{"compound": "FeTiO3 (iron(II) titanate)", "space_group": "Cc, No. 9", "method": "r2SCAN+U", "ΔHf [eV/atom]": -2.6, "measured": "FeTiO3 (ilmenite, R-3): formation enthalpy -288.5 kcal/mol"}